DFT results

formula	space group	theory	remark	mixing enthalpy with respect to P4/mmm Pb₂SeTe and P4/mmm Pb₂STe [meV/atom]
ordered PbSe₀.₁₂₅S₀.₃₇₅Te₀.₅	I4/mmm	PBEsol	doubtful: the cell and its end members may not have kept one structure	-0.627
ordered PbSe₀.₃₇₅S₀.₁₂₅Te₀.₅	I4/mmm	r2SCAN	doubtful: the cell and its end members may not have kept one structure	-0.507